Crystal  Space group  System  Method  Result
Rb$_{2}$AsSe$_{2}$  C2/m, monoclinic  -  HSE06+D3  average volume per atom 33.0 Å3/atom
Ga$_{16}$Y$_{7}$Sb  Cm, monoclinic  (111) facet  r²SCAN  specific surface energy 0.93 J/m²